First-principles data

ThGeO4 (I41/amd) was studied in DFT (r2SCAN), where its quadrupole coupling size (Ge) equals 26.8 MHz, its highest NQR line (Ge) equals 4.46 MHz, its field gradient Vzz (O) equals 8.61 ×10²¹ V/m², its field gradient's asymmetry (O) equals 0.09, its quadrupole coupling size (O) equals 5.33 MHz and its highest NQR line (O) equals 1.60 MHz.
AlPdNiZr (P6₃mc) was studied in DFT (r2SCAN), where its quadrupole coupling size (Ni) equals 8.96 MHz, its highest NQR line (Ni) equals 4.48 MHz, its field gradient Vzz (Pd) equals -4.29 ×10²¹ V/m², its field gradient's asymmetry (Pd) equals 0.00, its quadrupole coupling size (Pd) equals 68.4 MHz and its highest NQR line (Pd) equals 20.5 MHz.
Within r2SCAN+rVV10, YCaRbBr₆ (P3̄1c) is found to have a quadrupole coupling size (Ca) of 0.076 MHz, a highest NQR line (Ca) of 0.016 MHz, a field gradient Vzz (Y) of -0.61 ×10²¹ V/m², a field gradient's asymmetry (Y) of 0.00, a field gradient Vzz (Br) of -7.18 ×10²¹ V/m² and a field gradient's asymmetry (Br) of 0.89.
Within r2SCAN+rVV10, Ag₂Tl₂GeTe₄ (Fmm2) is found to have a quadrupole coupling size (Ge) of 5.20 MHz and a highest NQR line (Ge) of 0.823 MHz.
Within r2SCAN+rVV10, Pb2(HF2)(PF6)F2 (P-1) is found to have a quadrupole coupling size (H) of 0.061 MHz and a highest NQR line (H) of 0.049 MHz.
Within DFT (r2SCAN), Ni₃MgCaB (P6/mmm) is found to have a quadrupole coupling size (Ni) of 5.02 MHz, a highest NQR line (Ni) of 2.54 MHz, a field gradient Vzz (B) of -0.29 ×10²¹ V/m², a field gradient's asymmetry (B) of 0.00, a quadrupole coupling size (B) of 0.282 MHz and a highest NQR line (B) of 0.141 MHz.
AlZn₂Mn (P4/mmm) was studied in DFT (r2SCAN), where its quadrupole coupling size (Zn) equals 7.82 MHz, its highest NQR line (Zn) equals 2.29 MHz, its field gradient Vzz (Al) equals 1.64 ×10²¹ V/m², its field gradient's asymmetry (Al) equals 0.00, its quadrupole coupling size (Al) equals 5.82 MHz and its highest NQR line (Al) equals 1.75 MHz.
Li₂NiC₂O₆ (P2₁/c) was studied in r2SCAN+U, where its quadrupole coupling size (Ni) equals 3.69 MHz, its highest NQR line (Ni) equals 2.05 MHz, its field gradient Vzz (C) equals 3.06 ×10²¹ V/m² and its field gradient's asymmetry (C) equals 0.08.
Within DFT (r2SCAN), Ga₂BaGeO₆ (C2/c) is found to have a quadrupole coupling size (Ga) of 32.4 MHz, a highest NQR line (Ga) of 18.6 MHz, a field gradient Vzz (Ge) of -2.68 ×10²¹ V/m², a field gradient's asymmetry (Ge) of 0.81, a quadrupole coupling size (Ge) of 12.7 MHz and a highest NQR line (Ge) of 2.00 MHz.
Within DFT (r2SCAN), AlNi₂Ti₂Sb (I4̄2d) is found to have a quadrupole coupling size (Ni) of 13.6 MHz, a highest NQR line (Ni) of 7.71 MHz, a field gradient Vzz (Al) of -0.37 ×10²¹ V/m², a field gradient's asymmetry (Al) of 0.00, a quadrupole coupling size (Al) of 1.31 MHz and a highest NQR line (Al) of 0.393 MHz.
Within r2SCAN+U+rVV10, NiKBr₃ (Pnma) is found to have a quadrupole coupling size (Ni) of 11.8 MHz and a highest NQR line (Ni) of 5.90 MHz.
Within DFT (r2SCAN), VSrAsO₆ (P3̄1c) is found to have a quadrupole coupling size (V) of 1.30 MHz, a highest NQR line (V) of 0.279 MHz, a field gradient Vzz (As) of -0.65 ×10²¹ V/m², a field gradient's asymmetry (As) of 0.00, a quadrupole coupling size (As) of 4.87 MHz and a highest NQR line (As) of 2.44 MHz.